First-principles data

[DD-r2SCAN] beta-Ga2O3 (C2/m), missing O atom paired with a missing O atom (v(O)–v(O)), 3-fold Ga-coordinated O site (mean distance 1.87 Å) and 3-fold Ga-coordinated O site (mean distance 1.87 Å), total magnetic moment 1 μB for q = +1 and 0 μB for q = 0, metastable configuration for q = +1 (remark: one charge is never the lowest (negative U); such values missed their lab check): lattice relaxation energy in charge state +1, starting from the relaxed structure of charge state 0 = 1.35 eV, Huang-Rhys parameter for charge state +1, from the relaxed geometry of charge state 0 = 44, effective phonon energy ħΩ in charge state +1, along the +1/0 configuration coordinate = 26 meV, lattice relaxation energy in charge state 0, starting from the relaxed structure of charge state +1 = 1.50 eV, Huang-Rhys parameter for charge state 0, from the relaxed geometry of charge state +1 = 41, effective phonon energy ħΩ in charge state 0, along the +1/0 configuration coordinate = 32 meV